DFT results

We ran PBEsol on Li2AgCu2 (I4/mmm) (remark: doubtful: the cell and its end members may not have kept one structure) and found that its mixing energy relative to Ag3Cu2 and Li3Cu2 in the I4/mmm structure is -72.63 meV atom⁻¹.